Relaxed structures from a DFT study of these cases:
- dichlorobis(cyclopentadienyl)hafnium adsorbed on a full inhibitor layer of butanethiol (bound by BuSH → C4H9S* + ½ H2; 6.1 per nm²) on bare W(110)
- the reaction [C4H9S]* + HfCp2Cl2 → Cl* + [C4H9S]Hf(C5H5)2Cl (HfCp2Cl2 = dichlorobis(cyclopentadienyl)hafnium) at a full inhibitor layer of butanethiol (bound by BuSH → C4H9S* + ½ H2; 6.1 per nm²) on bare W(110)
- the reaction HfCp2Cl2 → C10H9Cl2Hf* + H* (by C-H scission; HfCp2Cl2 = dichlorobis(cyclopentadienyl)hafnium) at a full inhibitor layer of butanethiol (bound by BuSH → C4H9S* + ½ H2; 6.1 per nm²) on bare W(110)
- the reaction HfCp2Cl2 → Hf(C5H5)2Cl* + Cl* (HfCp2Cl2 = dichlorobis(cyclopentadienyl)hafnium) at a full inhibitor layer of butanethiol (bound by BuSH → C4H9S* + ½ H2; 6.1 per nm²) on bare W(110)
- dichlorobis(cyclopentadienyl)hafnium adsorbed on a full inhibitor layer of butanethiol (bound by BuSH → C4H9S* + ½ H2; 6.1 per nm²), less one molecule per cell, on bare W(110)
- the reaction HfCp2Cl2 → Hf(C5H5)2Cl* + Cl* (HfCp2Cl2 = dichlorobis(cyclopentadienyl)hafnium) at a full inhibitor layer of butanethiol (bound by BuSH → C4H9S* + ½ H2; 6.1 per nm²), less one molecule per cell, on bare W(110)
- the reaction HfCp2Cl2 → C10H9Cl2Hf* + H* (by C-H scission; HfCp2Cl2 = dichlorobis(cyclopentadienyl)hafnium) at a full inhibitor layer of butanethiol (bound by BuSH → C4H9S* + ½ H2; 6.1 per nm²), less one molecule per cell, on bare W(110)
- the reaction [C4H9S]* + HfCp2Cl2 → Cl* + [C4H9S]Hf(C5H5)2Cl (HfCp2Cl2 = dichlorobis(cyclopentadienyl)hafnium) at a full inhibitor layer of butanethiol (bound by BuSH → C4H9S* + ½ H2; 6.1 per nm²), less one molecule per cell, on bare W(110)

They can include metastable forms and reference structures, such as a clean host or a free molecule. Learned potentials proposed many of the starting structures, and made any amorphous part.

A slab (C46Cl2H91HfS9W84), relaxed in r2SCAN+rVV10 with the first 42 atoms held:
233
Lattice="12.9382 0 0 -5.9863 11.47 0 0 0 35" pbc="T T F"
W 3.862 0.273 6
W 11.586 0.819 6
W 6.373 1.365 6
W 1.159 1.912 6
W 8.883 2.458 6
W 3.669 3.004 6
W -1.545 3.55 6
W 6.179 4.096 6
W 0.965 4.643 6
W 8.69 5.189 6
W 3.476 5.735 6
W -1.738 6.281 6
W 5.986 6.827 6
W 0.772 7.374 6
W 8.497 7.92 6
W 3.283 8.466 6
W -1.931 9.012 6
W 5.793 9.558 6
W 0.579 10.104 6
W -4.635 10.651 6
W 3.09 11.197 6
W 0 0 8.235
W 7.724 0.546 8.235
W 2.51 1.092 8.235
W 10.235 1.639 8.235
W 5.021 2.185 8.235
W -0.193 2.731 8.235
W 7.531 3.277 8.235
W 2.317 3.823 8.235
W 10.042 4.37 8.235
W 4.828 4.916 8.235
W -0.386 5.462 8.235
W 7.338 6.008 8.235
W 2.124 6.554 8.235
W -3.09 7.101 8.235
W 4.635 7.647 8.235
W -0.579 8.193 8.235
W 7.145 8.739 8.235
W 1.931 9.285 8.235
W -3.283 9.832 8.235
W 4.441 10.378 8.235
W -0.772 10.924 8.235
W 3.857 0.275 10.449
W 8.878 2.466 10.449
W 3.683 2.997 10.444
W -4.624 10.651 10.445
W 11.588 0.82 10.484
W 6.383 1.353 10.452
W 1.164 1.913 10.496
W -1.544 3.557 10.501
W 6.17 4.102 10.457
W 0.971 4.639 10.492
W 8.692 5.186 10.457
W 3.471 5.739 10.505
W -1.75 6.287 10.453
W 5.988 6.83 10.476
W 0.752 7.361 10.484
W 8.489 7.92 10.455
W 3.276 8.449 10.472
W -1.925 9.011 10.452
W 5.792 9.562 10.496
W 0.577 10.097 10.465
W 3.104 11.205 10.491
W 7.713 0.55 12.619
W 2.517 1.097 12.623
W 5.02 2.165 12.635
W -0.203 2.71 12.614
W 7.523 3.266 12.628
W 10.038 4.368 12.629
W 4.852 4.899 12.624
W -3.099 7.097 12.624
W -0.592 8.203 12.635
W 7.159 8.743 12.612
W -3.278 9.821 12.63
W 4.391 10.291 12.63
W -0.79 10.925 12.642
W 2.351 3.782 12.745
W 7.339 5.994 12.657
W 2.117 6.605 12.676
W 1.887 9.289 12.664
W 10.197 1.638 12.768
W -0.429 5.479 12.78
W 4.637 7.611 12.8
W -5.962 11.433 12.76
S 11.249 0.243 14.437
S 9.051 3.061 14.522
S 4.236 3.435 14.543
S 0.671 4.113 14.456
S -1.565 6.88 14.521
S 6.575 7.355 14.531
S 0.793 10.627 14.482
S -4.144 11.098 14.514
S 3.331 6.807 14.756
H 3.686 0.567 15.747
H 6.921 1.229 15.725
H 2.472 8.901 15.684
H 6.208 4.025 15.781
H 9.076 5.108 15.796
H 8.46 8.156 15.801
H -1.414 8.91 15.813
C 7.275 0.218 15.95
H 8.368 0.22 15.956
C 2.619 0.505 15.979
H 2.211 1.519 15.986
C 5.146 4.128 16.024
C 9.527 4.13 15.991
H 10.615 4.239 15.954
C -1.027 7.904 15.998
H 0.066 7.941 15.963
C 3.218 8.171 16.006
C 7.384 8.171 15.998
H 4.196 8.661 15.978
H 7.048 9.211 15.988
C 11.667 0.874 16.137
H -0.187 0.994 16.113
H 4.889 5.189 16.062
H 11.207 1.862 16.171
C 1.069 4.697 16.185
H 2.158 4.766 16.195
H 0.663 5.709 16.217
H 5.104 2.359 17.245
H 0.934 2.822 17.234
H 7.365 6.419 17.242
H -2.652 7.257 17.241
H -3.208 10.215 17.198
H 5.68 10.472 17.197
C 0.702 11.129 17.231
H -0.393 11.165 17.178
H 4.145 11.316 17.238
H 3.642 3.317 17.325
C 4.736 3.392 17.284
H 7.951 3.402 17.25
C 9.042 3.502 17.283
H -0.549 3.758 17.257
C 0.542 3.842 17.315
C -1.557 7.298 17.283
H 5.902 7.375 17.332
C 6.995 7.452 17.275
H 0.963 10.067 17.318
H -4.739 11.047 17.348
C -3.659 11.214 17.258
C 5.229 11.467 17.282
H 9.43 2.479 17.368
H -1.223 6.257 17.368
C 2.931 7.596 17.384
H 3.496 6.665 17.52
H 1.873 7.315 17.461
H 3.912 0.62 18.422
H 6.869 1.457 18.404
H 9.036 5.315 18.445
H 4.364 8.788 18.44
H -1.464 9.111 18.44
H 2.779 9.514 18.355
C 7.174 0.407 18.469
H 8.271 0.421 18.472
C 2.83 0.471 18.501
H 2.398 1.478 18.527
H 6.317 4.211 18.502
C 9.452 4.304 18.516
H 10.541 4.434 18.511
C -1.115 8.075 18.52
H -0.02 8.133 18.534
C 7.518 8.157 18.521
H 8.61 8.235 18.466
C 3.294 8.56 18.507
H 7.151 9.19 18.526
C 11.603 0.64 18.613
H -0.248 0.779 18.636
C 5.23 4.076 18.555
H 4.811 5.089 18.603
H 11.178 1.649 18.655
C 0.945 4.444 18.663
H 2.038 4.52 18.713
H 0.576 5.475 18.717
H 5.282 2.298 19.798
C 4.86 3.307 19.816
H -0.662 3.581 19.843
C 9.02 3.654 19.824
H 7.486 6.432 19.846
H -2.703 7.399 19.843
C -1.611 7.454 19.82
C 7.107 7.456 19.807
H -3.046 10.207 19.807
H 5.62 10.321 19.85
C -3.486 11.209 19.795
H -0.41 11.245 19.8
C 0.683 11.264 19.769
C 5.174 11.319 19.838
H 0.824 2.633 19.856
H 9.453 2.655 19.928
H 3.775 3.209 19.909
H 7.933 3.547 19.878
C 0.429 3.653 19.857
H -1.231 6.435 19.939
H 6.018 7.392 19.888
C 2.974 8.009 19.887
H 1.03 10.233 19.876
H -4.566 11.091 19.917
H 4.089 11.192 19.856
H 1.907 7.783 19.99
H 3.515 7.079 20.084
H 7.017 0.359 20.638
H 2.878 0.282 20.664
H 5.223 3.812 20.712
H 9.332 4.247 20.687
H -1.287 8.034 20.687
H 7.482 7.976 20.692
H 3.239 8.725 20.669
H 11.454 0.357 20.759
H 0.727 4.122 20.796
H 5.239 8.216 22.116
Cl 2.981 5.177 22.347
Cl 6.605 5.347 22.633
H 2.701 8.006 22.94
C 4.91 8.097 23.137
C 3.574 7.986 23.572
H 4.082 2.642 23.819
Hf 4.653 5.741 23.984
C 5.753 7.969 24.271
H 6.831 7.989 24.259
C 4.323 3.325 24.618
H 6.539 3.282 24.656
C 3.582 7.755 24.966
C 5.615 3.663 25.059
H 2.317 4.069 25.245
C 3.389 4.09 25.366
C 4.935 7.765 25.4
H 2.711 7.619 25.589
C 5.497 4.659 26.056
C 4.113 4.902 26.263
H 5.277 7.634 26.415
H 6.314 5.129 26.582
H 3.69 5.594 26.973

A slab (C46Cl2H91HfS9W84), relaxed in r2SCAN+rVV10 with the first 42 atoms held:
233
Lattice="12.9382 0 0 -5.9863 11.47 0 0 0 35" pbc="T T F"
W 3.862 0.273 6
W 11.586 0.819 6
W 6.373 1.365 6
W 1.159 1.912 6
W 8.883 2.458 6
W 3.669 3.004 6
W -1.545 3.55 6
W 6.179 4.096 6
W 0.965 4.643 6
W 8.69 5.189 6
W 3.476 5.735 6
W -1.738 6.281 6
W 5.986 6.827 6
W 0.772 7.374 6
W 8.497 7.92 6
W 3.283 8.466 6
W -1.931 9.012 6
W 5.793 9.558 6
W 0.579 10.104 6
W -4.635 10.651 6
W 3.09 11.197 6
W 0 0 8.235
W 7.724 0.546 8.235
W 2.51 1.092 8.235
W 10.235 1.639 8.235
W 5.021 2.185 8.235
W -0.193 2.731 8.235
W 7.531 3.277 8.235
W 2.317 3.823 8.235
W 10.042 4.37 8.235
W 4.828 4.916 8.235
W -0.386 5.462 8.235
W 7.338 6.008 8.235
W 2.124 6.554 8.235
W -3.09 7.101 8.235
W 4.635 7.647 8.235
W -0.579 8.193 8.235
W 7.145 8.739 8.235
W 1.931 9.285 8.235
W -3.283 9.832 8.235
W 4.441 10.378 8.235
W -0.772 10.924 8.235
W 3.848 0.272 10.447
W 3.681 3 10.441
W -1.746 6.288 10.45
W -1.929 9.01 10.449
W 11.579 0.811 10.475
W 6.384 1.352 10.454
W 1.16 1.926 10.485
W 8.889 2.461 10.478
W -1.539 3.553 10.494
W 6.173 4.098 10.46
W 0.973 4.643 10.49
W 8.689 5.183 10.459
W 3.473 5.745 10.502
W 5.988 6.827 10.48
W 0.753 7.365 10.479
W 8.491 7.92 10.453
W 3.273 8.458 10.48
W 5.789 9.54 10.476
W 0.577 10.099 10.464
W -4.642 10.651 10.463
W 3.109 11.201 10.489
W 7.695 0.555 12.62
W 2.518 1.091 12.617
W 5.007 2.165 12.629
W -0.242 2.655 12.636
W 10.04 4.378 12.62
W 4.842 4.896 12.624
W -3.098 7.099 12.626
W -0.583 8.201 12.638
W 7.161 8.746 12.618
W 1.896 9.296 12.645
W -3.272 9.82 12.643
W -0.788 10.915 12.643
W 7.524 3.262 12.656
W 2.336 3.792 12.722
W 7.334 5.999 12.651
W 2.118 6.609 12.675
W 4.459 10.349 12.664
W -5.958 11.441 12.663
W 10.215 1.619 12.8
W -0.423 5.478 12.756
W 4.632 7.629 12.807
S 0.638 4.074 14.418
S 9.077 3.217 14.533
S 4.226 3.43 14.543
S -1.564 6.884 14.515
S 6.532 7.363 14.522
S 0.738 10.713 14.514
S -4.242 11.097 14.483
S 10.09 0.06 14.739
S 3.303 6.804 14.763
H 12.356 0.245 15.658
H 3.559 0.651 15.708
H 6.309 1.26 15.745
H 2.382 8.864 15.729
H 6.236 3.904 15.777
H -1.474 8.928 15.791
H 8.761 5.179 15.888
H 8.33 8.244 15.862
C 6.894 0.372 16.002
C 2.499 0.525 15.951
C 11.36 0.531 16.004
H 7.953 0.639 16.045
H 2.025 1.51 15.973
H 11.325 1.624 16.049
C 5.187 4.132 15.987
C 9.375 4.285 16.033
H 10.427 4.58 16.001
H 5.04 5.214 15.959
C -1.075 7.93 15.995
H 0.017 7.984 15.986
C 3.133 8.136 16.044
C 7.247 8.224 16.015
H 6.872 9.251 15.974
H 4.099 8.647 16.059
C 0.949 4.635 16.162
H 2.038 4.677 16.23
H 0.568 5.657 16.173
H 0.685 2.758 17.191
H -0.752 3.761 17.161
H -2.718 7.289 17.223
H -3.183 10.253 17.172
C -3.716 11.212 17.228
H 4.898 2.45 17.291
H 9.608 2.586 17.326
H 7.976 3.208 17.256
C 4.679 3.524 17.276
C 9.028 3.516 17.294
H 3.585 3.601 17.311
C 0.339 3.794 17.262
H 7.196 6.475 17.263
C -1.623 7.324 17.274
H 5.745 7.452 17.341
C 6.839 7.512 17.29
H 0.871 10.151 17.323
H 5.276 10.315 17.341
H -4.778 10.958 17.314
H -0.64 11.035 17.264
C 0.449 11.162 17.276
C 5.003 11.376 17.341
H -1.295 6.28 17.356
H 1.775 7.171 17.414
C 2.823 7.494 17.388
H 3.414 6.573 17.491
H 3.912 11.398 17.459
H -0.224 0.604 18.435
H 3.781 0.727 18.407
H -1.523 9.127 18.443
C 2.71 0.508 18.473
C 6.867 0.47 18.518
H 7.959 0.564 18.512
C 11.624 0.612 18.533
H 2.211 1.485 18.487
H 6.484 1.495 18.457
H 11.335 1.668 18.506
H 6.35 4.136 18.496
C 5.257 4.199 18.513
H 8.705 5.248 18.533
H 5.021 5.269 18.48
C -1.184 8.089 18.519
H -0.089 8.138 18.542
C 7.368 8.212 18.538
H 8.462 8.268 18.485
H 2.532 9.316 18.516
H 7.02 9.251 18.537
C 9.289 4.321 18.564
C 0.723 4.387 18.621
H 10.339 4.634 18.583
C 3.11 8.388 18.59
H 4.161 8.693 18.565
H 1.816 4.449 18.682
H 0.37 5.424 18.667
H 0.561 2.585 19.827
H 7.912 3.23 19.836
C 8.96 3.541 19.831
H -0.908 3.556 19.791
C 0.183 3.611 19.815
H 3.621 3.625 19.801
C 4.716 3.599 19.802
H -2.791 7.419 19.82
C -1.699 7.467 19.811
C 6.939 7.53 19.83
H -3.082 10.254 19.783
C -3.575 11.23 19.766
C 0.431 11.297 19.824
C 11.216 0.003 19.868
H 5.015 2.552 19.912
H 9.566 2.633 19.903
H -1.328 6.446 19.934
H 7.287 6.494 19.872
H 5.85 7.506 19.923
C 2.813 7.685 19.908
H 0.819 10.278 19.916
H 5.558 10.432 19.948
H -4.648 11.055 19.884
H -0.66 11.236 19.883
H 10.128 0.009 19.982
H 3.413 6.774 19.998
H 1.76 7.393 19.973
H 2.753 0.319 20.642
H 6.77 0.394 20.689
H 11.643 0.553 20.709
H 9.14 4.138 20.729
H 5.063 4.153 20.675
H -1.382 8.043 20.684
H 7.331 8.044 20.71
H 0.472 4.084 20.755
H 3.043 8.316 20.77
H 2.988 2.643 21.809
H 2.844 5.315 21.805
H 6.841 3.214 22.019
H 4.96 1.367 22.497
C 2.761 3.265 22.66
C 2.656 4.673 22.651
Cl 5.537 5.899 22.821
C 6.528 2.862 22.989
C 5.524 1.906 23.242
C 2.474 2.816 23.977
C 2.337 5.099 23.958
Hf 4.628 4.074 24.098
C 7.025 3.318 24.235
H 2.451 1.788 24.305
H 2.245 6.122 24.289
H 7.769 4.087 24.376
C 5.395 1.771 24.651
C 2.211 3.948 24.774
H 4.721 1.106 25.169
C 6.341 2.628 25.256
H 1.996 3.946 25.831
H 6.472 2.775 26.315
Cl 4.747 5.118 26.25

A slab (C36H81S9W84), relaxed in r2SCAN+rVV10 with the first 42 atoms held:
210
Lattice="12.9382 0 0 -5.9863 11.47 0 0 0 27.5" pbc="T T F"
W 3.862 0.273 6
W 11.586 0.819 6
W 6.373 1.365 6
W 1.159 1.912 6
W 8.883 2.458 6
W 3.669 3.004 6
W -1.545 3.55 6
W 6.179 4.096 6
W 0.965 4.643 6
W 8.69 5.189 6
W 3.476 5.735 6
W -1.738 6.281 6
W 5.986 6.827 6
W 0.772 7.374 6
W 8.497 7.92 6
W 3.283 8.466 6
W -1.931 9.012 6
W 5.793 9.558 6
W 0.579 10.104 6
W -4.635 10.651 6
W 3.09 11.197 6
W 0 0 8.235
W 7.724 0.546 8.235
W 2.51 1.092 8.235
W 10.235 1.639 8.235
W 5.021 2.185 8.235
W -0.193 2.731 8.235
W 7.531 3.277 8.235
W 2.317 3.823 8.235
W 10.042 4.37 8.235
W 4.828 4.916 8.235
W -0.386 5.462 8.235
W 7.338 6.008 8.235
W 2.124 6.554 8.235
W -3.09 7.101 8.235
W 4.635 7.647 8.235
W -0.579 8.193 8.235
W 7.145 8.739 8.235
W 1.931 9.285 8.235
W -3.283 9.832 8.235
W 4.441 10.378 8.235
W -0.772 10.924 8.235
W 3.849 0.273 10.447
W 3.682 3 10.443
W -1.746 6.29 10.45
W -1.93 9.01 10.448
W 11.58 0.81 10.474
W 6.383 1.352 10.454
W 1.16 1.926 10.485
W 8.888 2.461 10.477
W -1.539 3.552 10.494
W 6.172 4.097 10.461
W 0.973 4.644 10.491
W 8.688 5.183 10.458
W 3.472 5.745 10.504
W 5.987 6.827 10.481
W 0.753 7.365 10.478
W 8.491 7.919 10.453
W 3.273 8.458 10.48
W 5.788 9.539 10.476
W 0.578 10.099 10.463
W -4.641 10.651 10.463
W 3.109 11.202 10.488
W 7.696 0.556 12.617
W 2.52 1.094 12.615
W 5.006 2.167 12.634
W -0.242 2.655 12.636
W 10.038 4.377 12.618
W 4.842 4.894 12.63
W -3.098 7.099 12.626
W -0.583 8.203 12.635
W 7.16 8.746 12.616
W 1.897 9.295 12.645
W -3.273 9.82 12.642
W -0.789 10.913 12.644
W 7.524 3.262 12.655
W 2.339 3.788 12.725
W 7.332 5.999 12.65
W 2.118 6.608 12.678
W 4.461 10.352 12.665
W -5.961 11.44 12.663
W 10.214 1.619 12.801
W -0.426 5.477 12.755
W 4.63 7.629 12.806
S 0.638 4.075 14.417
S 9.077 3.213 14.533
S -1.556 6.891 14.513
S 6.531 7.364 14.52
S 0.743 10.721 14.51
S -4.238 11.105 14.479
S 4.228 3.436 14.556
S 10.096 0.063 14.743
S 3.303 6.809 14.765
H 12.364 0.248 15.656
H 3.564 0.646 15.708
H 6.302 1.263 15.743
H 2.354 8.857 15.724
H 6.225 3.913 15.812
H -1.455 8.932 15.791
H 8.794 5.185 15.882
H 8.331 8.252 15.855
C 6.895 0.38 15.996
C 2.505 0.523 15.95
C 11.37 0.537 16.003
H 7.951 0.655 16.038
H 2.035 1.511 15.975
H 11.335 1.63 16.044
C 5.174 4.137 16.017
C 9.399 4.284 16.027
H 10.454 4.567 15.984
H 5.023 5.218 15.986
C -1.062 7.931 15.995
H 0.031 7.979 15.987
C 3.113 8.14 16.043
C 7.247 8.229 16.011
H 6.869 9.254 15.971
H 4.073 8.664 16.058
C 0.954 4.639 16.156
H 2.043 4.68 16.22
H 0.576 5.662 16.167
H 0.689 2.763 17.186
H -0.742 3.775 17.171
H -2.711 7.288 17.212
H -3.186 10.248 17.167
C -3.714 11.208 17.226
H 4.889 2.456 17.327
H 9.626 2.588 17.323
H 7.999 3.224 17.262
C 4.669 3.53 17.311
C 9.053 3.523 17.292
C 0.35 3.802 17.261
H 7.205 6.478 17.256
C -1.616 7.328 17.271
H 5.75 7.449 17.335
C 6.844 7.513 17.284
H 0.88 10.148 17.302
H 5.281 10.323 17.343
H -4.777 10.959 17.31
H -0.631 11.032 17.26
C 0.458 11.159 17.267
C 5.013 11.387 17.341
H 3.575 3.609 17.351
H -1.285 6.286 17.359
H 1.76 7.177 17.418
C 2.806 7.504 17.391
H 3.403 6.588 17.502
H 3.923 11.414 17.463
H -0.207 0.609 18.43
H 3.787 0.714 18.407
H -1.538 9.136 18.434
C 2.715 0.501 18.472
C 6.879 0.454 18.516
H 7.972 0.552 18.506
C 11.641 0.621 18.531
H 2.222 1.482 18.484
H 6.493 1.478 18.47
H 11.355 1.678 18.507
C 5.26 4.208 18.543
H 6.354 4.164 18.494
H 5.006 5.274 18.518
H 8.749 5.259 18.53
C -1.19 8.101 18.515
H -0.096 8.16 18.543
C 7.371 8.214 18.532
H 8.464 8.272 18.481
H 2.525 9.349 18.478
H 7.021 9.253 18.532
C 9.33 4.33 18.557
C 0.755 4.393 18.614
H 10.381 4.641 18.562
C 3.086 8.414 18.581
H 4.143 8.702 18.57
H 1.849 4.45 18.659
H 0.407 5.431 18.665
H 0.595 2.587 19.812
H -0.86 3.581 19.821
C 0.232 3.618 19.815
C 4.773 3.594 19.849
C 9.018 3.554 19.83
H -2.797 7.422 19.811
C -1.705 7.48 19.807
C 6.944 7.531 19.824
H -3.085 10.25 19.785
C -3.576 11.227 19.766
C 0.449 11.258 19.812
C 11.234 0.011 19.866
H 5.055 2.54 19.923
H 9.615 2.639 19.887
H 7.966 3.256 19.864
H 3.683 3.645 19.924
H -1.326 6.462 19.934
H 7.294 6.495 19.86
H 5.854 7.509 19.912
C 2.751 7.745 19.908
H 0.854 10.246 19.891
H 5.572 10.439 19.942
H -4.65 11.053 19.877
H -0.64 11.179 19.865
H 10.146 0.02 19.982
H 3.315 6.814 20.027
H 1.689 7.488 19.966
H 2.75 0.319 20.639
H 6.772 0.351 20.686
H 11.666 0.557 20.708
H 0.554 4.083 20.749
H 5.192 4.113 20.715
H 9.227 4.146 20.723
H 7.339 8.049 20.701
H -1.397 8.061 20.679
H 2.986 8.389 20.758

A slab (C42Cl2H82HfS8W84), relaxed in r2SCAN+rVV10 with the first 42 atoms held:
219
Lattice="12.9382 0 0 -5.9863 11.47 0 0 0 32.5" pbc="T T F"
W 3.862 0.273 6
W 11.586 0.819 6
W 6.373 1.365 6
W 1.159 1.912 6
W 8.883 2.458 6
W 3.669 3.004 6
W -1.545 3.55 6
W 6.179 4.096 6
W 0.965 4.643 6
W 8.69 5.189 6
W 3.476 5.735 6
W -1.738 6.281 6
W 5.986 6.827 6
W 0.772 7.374 6
W 8.497 7.92 6
W 3.283 8.466 6
W -1.931 9.012 6
W 5.793 9.558 6
W 0.579 10.104 6
W -4.635 10.651 6
W 3.09 11.197 6
W 0 0 8.235
W 7.724 0.546 8.235
W 2.51 1.092 8.235
W 10.235 1.639 8.235
W 5.021 2.185 8.235
W -0.193 2.731 8.235
W 7.531 3.277 8.235
W 2.317 3.823 8.235
W 10.042 4.37 8.235
W 4.828 4.916 8.235
W -0.386 5.462 8.235
W 7.338 6.008 8.235
W 2.124 6.554 8.235
W -3.09 7.101 8.235
W 4.635 7.647 8.235
W -0.579 8.193 8.235
W 7.145 8.739 8.235
W 1.931 9.285 8.235
W -3.283 9.832 8.235
W 4.441 10.378 8.235
W -0.772 10.924 8.235
W 3.858 0.274 10.455
W 11.583 0.814 10.483
W 6.376 1.357 10.458
W 1.167 1.913 10.489
W 8.883 2.465 10.464
W 3.683 3.003 10.458
W -1.548 3.558 10.489
W 6.171 4.102 10.461
W 0.958 4.629 10.478
W 8.693 5.185 10.454
W 3.465 5.727 10.497
W -1.745 6.293 10.457
W 5.982 6.826 10.466
W 0.771 7.36 10.496
W 8.487 7.919 10.458
W 3.278 8.458 10.454
W -1.923 9.007 10.46
W 5.799 9.567 10.485
W 0.58 10.1 10.466
W -4.628 10.654 10.465
W 3.094 11.206 10.485
W 7.712 0.556 12.613
W 2.517 1.085 12.619
W 5.018 2.171 12.644
W -0.225 2.677 12.607
W 7.515 3.27 12.644
W 10.031 4.371 12.619
W 4.824 4.926 12.647
W 7.336 5.996 12.648
W 2.163 6.619 12.617
W -3.101 7.091 12.644
W -0.568 8.196 12.644
W 7.158 8.731 12.614
W -3.282 9.814 12.644
W 4.411 10.328 12.62
W 4.633 7.625 12.689
W 1.912 9.274 12.691
W -0.782 10.917 12.65
W 10.21 1.631 12.774
W 2.335 3.805 12.771
W -0.411 5.469 12.771
W 6.956 11.444 12.774
S 0.577 4.001 14.419
S 11.17 0.132 14.498
S 9.063 3.147 14.544
S 4.113 3.457 14.524
S -1.538 6.888 14.519
S 6.384 7.276 14.488
S 0.8 10.667 14.49
S -4.107 11.133 14.54
H 6.644 1.267 15.706
H 8.289 8.074 15.718
H 3.8 0.43 15.776
H 5.853 4.547 15.785
H 8.88 5.227 15.754
H -1.345 8.947 15.766
H 4.608 8.976 15.847
C 7.179 0.34 15.933
H 8.251 0.546 15.896
C 7.219 8.125 15.944
H 6.914 9.173 15.926
H 3.13 9.875 15.86
C 2.731 0.474 16.004
H 2.423 1.522 16.017
C 9.409 4.298 15.987
C 4.789 4.405 15.995
H 10.482 4.504 15.982
H 4.295 5.38 15.978
C -0.99 7.934 15.977
H 0.103 7.933 15.956
C 0.607 4.027 16.269
C 4.869 11.062 16.27
C 4.086 9.774 16.383
H 0.322 1.912 16.516
H -1.16 2.835 16.535
H 1.665 4.047 16.536
H 0.156 4.982 16.549
H 10.34 0.44 16.73
H 5.865 10.989 16.715
C -0.12 2.846 16.879
H 5.012 2.65 17.211
H 7.863 3.476 17.223
H 7.198 6.393 17.207
H -2.653 7.357 17.201
C 6.848 7.431 17.238
H -3.319 10.156 17.18
H -0.319 11.021 17.229
C 0.766 11.177 17.24
C 4.549 3.642 17.282
C 8.946 3.648 17.275
C -1.558 7.374 17.264
H 5.757 7.377 17.324
H 1.211 10.181 17.33
C -3.632 11.205 17.272
H 9.401 2.653 17.365
H 3.476 3.464 17.422
H -1.247 6.33 17.387
H 3.577 7.248 17.397
H 2.083 8.162 17.415
H -4.725 11.182 17.369
C 3.845 9.357 17.832
C 3.052 8.057 17.911
H 4.805 9.243 18.349
H 4.047 0.396 18.424
H 8.225 0.733 18.422
H 6.672 1.532 18.383
C -0.065 2.902 18.404
H 6.168 4.553 18.362
H 8.858 5.474 18.415
H 8.51 8.145 18.406
H -1.44 9.212 18.378
H 7.112 9.189 18.449
H 3.312 10.153 18.363
C 2.958 0.344 18.533
C 7.145 0.545 18.453
C 5.094 4.385 18.498
C 9.285 4.47 18.515
H 4.637 5.379 18.548
C 7.416 8.136 18.466
C -1.12 8.17 18.488
H -0.025 8.191 18.533
H 2.62 1.381 18.641
H 10.371 4.614 18.56
H 0.978 2.907 18.738
H -0.479 3.858 18.745
H -0.381 0.786 18.754
H 11.075 1.741 18.772
H 2.872 7.743 18.942
C -0.807 1.746 19.059
H -3.097 9.979 19.688
H 5.25 2.631 19.776
C 4.839 3.644 19.802
H 7.714 3.663 19.779
C 8.795 3.821 19.804
H 7.276 6.446 19.827
H -2.758 7.544 19.778
C 6.966 7.493 19.772
C -1.665 7.584 19.781
C -3.391 11.026 19.785
H -0.288 11.182 19.845
C 0.79 11.349 19.772
H -1.292 6.567 19.92
H 5.876 7.516 19.857
H 1.278 10.374 19.864
H 9.263 2.844 19.954
H 3.768 3.561 20.003
H -4.47 11.052 19.963
H -0.744 1.8 20.147
H 7.079 0.49 20.626
H 5.301 4.168 20.644
Cl 1.466 5.68 20.561
H 7.383 8.013 20.637
H -1.354 8.181 20.643
H 9.021 4.438 20.676
H -2.907 11.437 20.671
H -1.409 4.142 21.096
Cl 1.706 2.279 21.777
H 4.036 5.954 21.95
C -1.135 4.334 22.123
H -1.014 6.557 22.199
H 4.292 3.399 22.687
Hf 1.319 4.488 22.651
C -0.921 5.61 22.705
C 3.623 5.507 22.84
H -0.938 2.292 22.975
C -0.889 3.359 23.114
C 3.759 4.165 23.227
H 2.472 7.19 23.746
C 2.776 6.155 23.776
C -0.522 5.419 24.041
C -0.487 4.02 24.295
C 3.003 3.967 24.413
H -0.291 6.201 24.747
C 2.422 5.205 24.765
H 2.897 3.035 24.947
H -0.217 3.547 25.226
H 1.806 5.389 25.63
